hexagonal La2O3, (H(i)–Sr(La)) defect complex, charge 0, atom: O with 1 H at 0.98 Å, 5 La at 2.72 to 2.95 Å and 1 Sr at 2.97 Å, 1.0 Å from the defect
functional: r²SCAN
Bader charge of O (ground state): -1.40 e
change in the Bader charge of O (from the perfect crystal): 0.04 e

isolated Au adatom at a close-packed step edge of Al(100)
functional: transition-state theory on RPBE with r²SCAN+rVV10's prefactor
remark: the same calculation in r2SCAN+rVV10 missed its lab check on barriers
rate per path of hopping on the terrace (25 °C): 25 s⁻¹
rate per path of hopping on the terrace (100 °C): 4100 s⁻¹
rate per path of hopping on the terrace (250 °C): 1.4e+06 s⁻¹
rate per path of hopping on the terrace (400 °C): 3.5e+07 s⁻¹

amorphous oxide with a metal composition of In:Ga:Zn = 3:2:1, O atom (bonded to 3 In and 1 Ga at 1.93 to 2.43 Å), pristine, quenched model 7
functional: LAK on r²SCAN geometries
remark: such values missed their lab check; a learned potential made the glass
quadrupole coupling C_Q of ¹⁷O: -2.25 MHz

initially bare a-InGaZnO4 with 6.0 HBr adsorbed per nm², 1.16 nm² surface cell
functional: HSE06//r²SCAN+rVV10
remark: a rebuilt layer, which a real surface needn't reach; one patch of a glass that a learned potential made
shift of the vacuum level from the unmodified surface (against the potential deep in the slab): 0.25 eV

monoclinic Al:ZrO2 (space group P21/c) with 6.25% Al on the cation sublattice, 1.56% compensating vacancies on the O sublattice and sequential dopant filling of adjacent cation layers perpendicular to the polar phase's c axis, no applied stress or strain, modeled with a Zr30Al2O63 cell
functional: LDA
mean static permittivity (at fixed strain): 20.0
lowest principal static permittivity (at fixed strain): 16.7
middle principal static permittivity (at fixed strain): 20.9
highest principal static permittivity (at fixed strain): 22.3

unsupported 6-cation-layer ZrO2 (001) slab cleaved from the monoclinic P21/c phase, (2×1) slab cell, clean, 2 La-for-Zr substitution and 1 V_O per 54 Å² surface unit cell, dopants in the surface cation plane
functional: PBEsol on r²SCAN+rVV10 geometries
remark: the same calculation in r2SCAN+rVV10 missed its lab check; includes a lasting rearrangement of the host; the doped film is only metastable with the dopants in the middle
segregation energy from the film's middle (negative if favorable): -0.989 eV per La

amorphous oxide with a metal composition of In:Ga:Zn = 3:1:2, O atom (bonded to 1 In and 2 Ga; 4.00 Å from the defect) at an O vacancy (charge 0; the missing O was bonded to 3 In; nearest metals In at 1.9 Å, In at 1.9 Å, In at 2.3 Å, Zn at 3.5 Å and Zn at 3.5 Å)
functional: HSE06 on r²SCAN geometries
remark: such values missed their lab check; a learned potential made the glass
quadrupole coupling C_Q of ¹⁷O: 5.38 MHz

polar orthorhombic HfO2 (Pca21), (Mg(Hf)–La(Hf)) defect complex, charge 0, spin 1/2, about C1 symmetry, nucleus: O with 3 Hf at 2.05 to 2.24 Å, 2.48 Å from the atom with the most spin
functional: HSE06
remark: the electron may be partly the host's own
net p spin on the atom (in its PAW sphere): 0.102 electrons

interstitial H at the C54-TiSi2(001)/N-terminated TiN(111) coincidence interface, one solute atom per 1.38 nm², matched at 7:19 surface cells, rotated by 4.2°, TiN strained by -3.1% and -3.6%, with a the shortest axis and c the longest
functional: RPBE
remark: the same calculation in r2SCAN missed its lab check; an idealized interface, with no sites tried inside the TiN; the fracture surfaces are metastable; the host has moments that may be an artifact; the conductor would break within itself first
Rice-Wang change in the work of separation per solute atom (negative if embrittling) (solute on the TiSi2 fracture surface): -1.20 eV

the reactant complex of the gas-phase ligand exchange Ta(CH3O)5 + Zn(C2H5)2 → Ta(C2H5)(CH3O)4 + Zn(C2H5)(CH3O), singlet
functional: ωB97M-V//ωB97X-D3(BJ)
remark: not checked against measurements
enthalpy at 298 K relative to the separated reactants: -51.8 kJ/mol

MoC (P-6m2), vacancy-mediated migration of gold, at a Mo lattice site with a paired Mo vacancy, rich limits bounded by the pure elements or by spontaneously forming vacancies, no competing compounds included
functional: PBEsol on r²SCAN geometries
remark: the same calculation in r2SCAN missed its lab check; diffusion in real samples may be far faster
activation energy of diffusion with equilibrium vacancies (Mo-rich): 8.92 eV
activation energy of diffusion with equilibrium vacancies (C-rich): 8.47 eV

amorphous oxide with a metal composition of In:Ga:Zn = 2:1:3, In atom (neighbours O at 2.12, 2.17, 2.18 and 2.29 Å; H at 1.82 Å; nearest metal Zn at 2.99 Å; 1.82 Å from the defect) at an O vacancy holding two H (charge 0; as two H on metals; the missing O was bonded to 3 In and 1 Zn; nearest metals In at 2.0 Å, Zn at 2.3 Å, In at 2.5 Å, In at 2.5 Å and Zn at 2.6 Å)
functional: HSE06 on r²SCAN geometries
remark: such values missed their lab check, which had only other elements; a learned potential made the glass
quadrupole coupling C_Q of ¹¹⁵In: 223 MHz
field-gradient asymmetry η: 0.85

gallium zinc oxide (amorphous, 1 Ga per 2 Zn), O atom (bonded to 1 Ga and 3 Zn; 2.58 Å from the defect) at an O vacancy with one H 3.9 Å away (charge -1; as H on metal; the missing O was bonded to 4 Zn; the metals nearest to the vacant site are Zn at 1.6 Å, Zn at 1.8 Å, Zn at 1.9 Å, Zn at 2.1 Å and Zn at 2.9 Å)
functional: r²SCAN
remark: such values missed their lab check; a learned potential made the glass; it may ionize in a larger cell; metals trap two of the electrons, and in HSE06 such forms are almost never as stable as charge +1
quadrupole coupling C_Q of ¹⁷O: -3.30 MHz
field-gradient asymmetry η: 0.56

MnCl2 (10-14) surface, reaction Mn* + Cl* + CH3OH(g) → Mn(OCH3)* + HCl(g) at a top Mn atom (originally bonded to 5 Cl), 1.58 nm² surface cell
functional: rev-vdW-DF2//r²SCAN+rVV10
remark: not checked against measurements
reaction energy of the ligand's uptake: 0.42 eV

β-phase Si3N4 (0001) surface functionalized with NH2 at 6.0 groups/nm² and NH at 6.0 groups/nm², etch step (*N)Si(OH)3 + H2O(g) → *NH + Si(OH)4(g) (H2O breaking the last Si-N back bond, with a neighbouring group of the surface as the proton's relay; once the site has reacted with 2 H2O), 1.50 nm² surface cell
functional: HSE06-D3(BJ)//r²SCAN+rVV10
calculated gap of the thin slab with its surface states (before the step): 4.47 eV
highest occupied level of the slab (before the step, relative to vacuum): -5.23 eV
lowest unoccupied level of the slab (before the step, relative to vacuum): -0.76 eV
calculated gap of the thin slab with its surface states (after the step, with any gaseous product gone): 4.17 eV
highest occupied level of the slab (after the step, with any gaseous product gone, relative to vacuum): -4.89 eV
lowest unoccupied level of the slab (after the step, with any gaseous product gone, relative to vacuum): -0.72 eV

amorphous oxide with a metal composition of In:Ga:Zn = 3:1:1, O atom (bonded to 3 In and 1 Ga; 3.48 Å from the defect) at an O vacancy with one H 2.8 Å away (charge -1; as H on metal; the missing O was bonded to 3 In and 1 Ga; the metals nearest to the vacant site are Ga at 1.4 Å, In at 2.0 Å, In at 2.5 Å, In at 3.6 Å and Ga at 3.9 Å)
functional: r²SCAN
remark: not checked against measurements; a learned potential made the glass; metals trap two of the electrons, and in HSE06 such forms are almost never as stable as charge +1; without the cell's charged background, about 0.2 eV higher per unit of positive charge; with the core hole its sign may differ
initial-state O 1s binding-energy shift (relative to its element's mean in the defect-free film): 0.35 eV
initial-state O 1s binding-energy shift (relative to the same atom without the defect): -0.07 eV

bare cubic TaN(100), distorted, surface N atom (bonded to 5 Ta, and to W of the adsorbate; 0.5 Å below the adsorbate-free surface's top heavy atom) beside intact adsorbed WF6, coverage 0.65 per nm²
functional: r²SCAN on r²SCAN+rVV10 geometries
remark: the thin slab distorts; the surface is metastable, as it has a lower form; a lower magnetic state wasn't used; a bond of the surface opens
Bader charge of N (ground state): -1.68 e
Bader charge of N (with the core hole, counting its charge): -1.41 e

carbon-doped BP (F-43m) with a dopant concentration of 6.7×10²⁰ atoms/cm³ (1.56% of the boron replaced), periodically doped with neutral impurities, r2SCAN cell parameters from before doping, excluding SOC
functional: TASK on r²SCAN geometries
remark: the same calculation in HSE06 missed its lab check
calculated change in the band gap (undoped host with as many electrons in jellium): -0.010 eV
optical effective mass (undoped host with as many electrons in jellium): 0.352 m_e
unscreened plasma energy (undoped host with as many electrons in jellium): 1.62 eV

hydroxyl-terminated β-Ga2O3(010), 5.8 terminal OH and 5.8 bridging OH per nm², reaction O-GaEt2* + H2O2 → O-GaEt(OEt)* + H2O (oxidant's insertion; following O-H* + GaEt3 → O-GaEt2* + C2H6; the grafted Ga is bonded to one O and one OH of the surface), 1.37 nm² surface cell
functional: r²SCAN+rVV10
remark: a structure isn't fully relaxed
zero-point correction to the activation barrier (from the adsorbed state): -0.11 eV
zero-point correction to the transition-state energy (relative to the separated reactants): -0.02 eV

GaN, (F(i)–Sn(Ga)) defect complex, charge +1, spin 1/2, about C1 symmetry, nucleus: Ga with 4 N at 1.89 to 1.95 Å, 1.89 Å from the atom with the most spin
functional: r²SCAN on HSE06 geometries
remark: the isotropic part lacks core polarization; in a test radical the isotropic part was over 25% off the all-electron value
isotropic ⁶⁹Ga hyperfine coupling a: -109 MHz
axial ⁶⁹Ga hyperfine coupling b (A∥ = a + 2b): 1.65 MHz

amorphous SiO2 on amorphous InGaZnO4 (model 2), N on O's site with added H (charge +5; spin moment 1 μB; 0.9 Å into the amorphous InGaZnO4 from the interface; nearest its centre are Zn at 1.9 Å, O at 2.2 Å and Ga at 2.4 Å) in a stack
functional: PBEsol on HSE06 geometries
remark: atoms' shifts narrowly missed their lab check; one small model of the interface; includes a wider rearrangement of the stack; an unsure alignment; atoms move off their sites
initial-state O 1s binding-energy shift caused by the defect (one atom 3.1 Å from the defect's centre): 2.27 eV
initial-state O 1s binding-energy shift caused by the defect (one atom 3.2 Å from the defect's centre): 1.21 eV
initial-state In 3d binding-energy shift caused by the defect (one atom 3.2 Å from the defect's centre): 1.48 eV
initial-state In 3d binding-energy shift caused by the defect (one atom 4.0 Å from the defect's centre): 1.13 eV
initial-state Si 2p binding-energy shift caused by the defect (one atom 4.5 Å from the defect's centre): 1.50 eV
initial-state O 1s binding-energy shift caused by the defect (one atom 4.8 Å from the defect's centre): 1.69 eV

indium gallium oxide (amorphous, 2 In per 1 Ga), In atom (bonded to 6 O at 2.10 to 2.29 Å), pristine, quenched model 8
functional: LAK on r²SCAN geometries
remark: such values missed their lab check, which had only other elements; a learned potential made the glass
quadrupole coupling C_Q of ¹¹⁵In: 167 MHz

the aqueous cleavage of the Sc-O bond of Sc(OH)2(H2O)-OSi(OH)3 (a cluster model of a silicate of Sc) by HF with H3O⁺, 3 further explicit waters, etchant at 1 mol/L, its parts already together, a path on which the metal first binds the new group
functional: ωB97M-V/SMD//B3LYP-D4
remark: this method missed its lab check; the metal has fewer neighbors than in many solids, so may react far more easily than its film; the metal may hold too few waters; ωB97M-V's barriers on metals are below measured ones; forms with a further bridge, which can be much lower, were left out
gas-phase electronic part of the Gibbs energy barrier at 25 °C: 45.3 kJ/mol
continuum solvation part of the Gibbs energy barrier at 25 °C: 14.3 kJ/mol
zero-point part of the Gibbs energy barrier at 25 °C: -8.4 kJ/mol
thermal enthalpy part of the Gibbs energy barrier at 25 °C: -0.6 kJ/mol
entropic (-TΔS) part of the Gibbs energy barrier at 25 °C: 1.0 kJ/mol

the gas-phase protolysis GeH2(NH2)2 + NH3 → GeH(NH2)3 + H2
functional: r²SCAN-D4//ωB97X-D3(BJ)
reaction enthalpy at 298 K: -17.0 kJ/mol